First-principles data

- Sc₂AuZn (P4/mmm), (211) face: r2SCAN+rVV10 work function 3.65 eV
- W₃B (Cmcm), (021) face: r2SCAN meta-GGA work function 4.84 eV
- ZrTaOs (Imma), (101) face: r2SCAN meta-GGA work function 3.06 eV
- Rh₅CdGa₄ (P4/mmm), (110) face: r2SCAN meta-GGA work function 4.76 eV
- MgPd8H6 (P-1), (2-10) surface: r2SCAN meta-GGA work function 5.09 eV
- LaAgSi2 (Cmcm), (021) surface: r2SCAN meta-GGA work function 2.62 eV
- LaCo₂Ga₅ (Immm), (010) face: r2SCAN meta-GGA work function 4.11 eV
- inverse perovskite La₃InN, (111) face: r2SCAN meta-GGA work function 3.20 eV
- Zr₂Ta₃Ga₂Ge₂ (P2₁/c), (100) face: r2SCAN meta-GGA work function 4.72 eV
- HfTaC₂ (R-3m), (10-14) face: r2SCAN meta-GGA work function 3.46 eV
- Ti₂W (P-3m1), (11-20) face: r2SCAN meta-GGA work function 4.54 eV
- Y₂Hf₂N₃ (C2/m), (31-1) face: r2SCAN meta-GGA work function 3.03 eV
- Hf₃Se (Cmcm), (130) face: r2SCAN+rVV10 work function 3.92 eV
- LaScSi₃ (Cmcm), (131) face: r2SCAN+rVV10 work function 3.92 eV
- C15 SrAl₂, (100) face: r2SCAN meta-GGA work function 2.87 eV
- Zr₂ZnAl₃ (R-3m), (01-15) face: r2SCAN meta-GGA work function 3.97 eV
- Ni₃Pt (Pmmm), (101) face: r2SCAN meta-GGA work function 4.97 eV
- Pd2AuHg (Fm-3m), (111) surface: RPBE work function 4.46 eV
- Zr₄AuIn₃ (P4/mmm), (103) face: r2SCAN meta-GGA work function 4.05 eV
- WNi (P21/m), (11-1) surface, no spin: r2SCAN meta-GGA work function 4.78 eV
- Nb₆OsPd (Pm-3), (221) face: r2SCAN meta-GGA work function 3.82 eV
- HgPb26 (Fm-3m), (111) surface: r2SCAN meta-GGA work function 3.90 eV
- Ca₃Cu₄Sn₄ (Immm), (114) face: r2SCAN meta-GGA work function 3.84 eV
- V6CoIr (Pm-3), (210) surface: r2SCAN meta-GGA work function 4.39 eV